Computed values

Crystal	Space group	System	Functional	Remark	Calculated Eg [eV]
(112̄0)-oriented InGaTe surface	P3m1	film thickness 10.4 Å	TM	-	0.00
(100)-oriented BaPdSn₃ surface	I4mm	film thickness 7.3 Å	r2SCAN	-	0.00
SnCdSSe	Pmmn	-	r2SCAN	-	0.00
CaLaAgTe3	P21/m	(010) surface, 6.5 Å film	HISS+SOC	-	1.36
(001)-oriented IrNi₃B₂ surface	C2/m	film thickness 12.0 Å	HSE06	-	0.00
(110)-oriented ordered Mg₀.₂Cd₀.₈O surface	I4/mmm	film thickness 6.9 Å	r2SCAN	-	0.55
(100)-oriented SrAg₃Ga surface	I4mm	film thickness 7.0 Å	PBEsol	-	0.00
(010)-oriented CrGa₂Sb₂ surface	Ibam	film thickness 11.7 Å	LDA	-	0.00
(110)-oriented MgNiSi surface	Pnma	film thickness 10.1 Å	PBEsol	-	0.00
NbS₂H	R3m	2D sheet, number of layers: 4	mTASK	-	2.64
Na2AgI3	C2/m	-	DD-RSH-CAM	-	4.24
(010)-oriented Pb₂FeBiO₆ surface	C2/m	film thickness 5.7 Å	r2SCAN+rVV10	not the ground state	1.53